[r2SCAN+rVV10] ferroelectric o-phase (Pca21) Hf0.5Zr0.5O2 (001) layer between two grounded Ti-terminated TiN (111) contacts, 8 cation planes thick, ordered alloy, rock-salt TiN strained to fit the film, abrupt single-domain model, polarization counted from cubic fluorite, polarized from bottom to top, with one O moved from the film's outermost layer into the electrode at the top interface, one per 79 Å², neutral cell, planes counted from the interface that the polarization points away from (remark: not checked against measurements; an electrode reconstructed; the defect may be spread over several sites; the film became distorted at an interface): average cation Bader charge in cation layer 1 = 2.20 e, average cation Bader charge in cation layer 2 = 2.67 e, average cation Bader charge in cation layer 3 = 2.67 e, average cation Bader charge in cation layer 4 = 2.67 e, average cation Bader charge in cation layer 5 = 2.67 e, average cation Bader charge in cation layer 6 = 2.64 e
[r2SCAN+rVV10] shorted capacitor of monoclinic (P21/c) Hf0.5Zr0.5O2 (001) between RuAl(110) electrodes, 8 cation planes thick, ordered alloy, clamped to the polar phase's lattice, twofold axis a along the polar phase's long axis, CsCl-type RuAl strained to fit the film, abrupt single-domain model, planes counted from an interface, mean of both sides (remark: not checked against measurements): average cation Bader charge in cation layer 1 = 2.45 e, average cation Bader charge in cation layer 2 = 2.66 e, average cation Bader charge in cation layer 3 = 2.66 e, average cation Bader charge in cation layer 4 = 2.66 e
[r2SCAN+rVV10] short-circuited Pt(111)/Hf0.5Zr0.5O2(111)/Pt(111) capacitor with the film in the ferroelectric Pca2_1 phase, 6 cation planes thick, ordered alloy, fcc Pt strained to fit the film, abrupt single-domain model, polarization counted from cubic fluorite, with 1/2 O added and 1/2 H added for each outermost cation at its top interface, polarized toward the top interface, planes counted from the interface that the polarization points away from (remark: not checked against measurements; an electrode reconstructed): average cation Bader charge in cation layer 1 = 2.63 e, average cation Bader charge in cation layer 2 = 2.67 e, average cation Bader charge in cation layer 3 = 2.67 e, average cation Bader charge in cation layer 4 = 2.67 e, average cation Bader charge in cation layer 5 = 2.67 e, average cation Bader charge in cation layer 6 = 2.64 e
[r2SCAN+rVV10] SrMoO3(001)/BaTiO3(001)/SrRuO3(001) stack, listed top to bottom, with both electrodes SrO-terminated and tetragonal P4mm BaTiO3, short-circuited, 17 cation planes thick, ending in TiO2, cubic perovskite SrRuO3 and cubic perovskite SrMoO3 strained to fit the film, abrupt single-domain model, polarized away from the top interface, reached by spontaneous reversal from the opposite polarity, planes counted from the interface that the polarization points away from (remark: not checked against measurements): average cation Bader charge in cation layer 1 = 2.29 e, average cation Bader charge in cation layer 2 = 1.56 e, average cation Bader charge in cation layer 3 = 2.29 e, average cation Bader charge in cation layer 4 = 1.56 e, average cation Bader charge in cation layer 5 = 2.29 e, average cation Bader charge in cation layer 6 = 1.56 e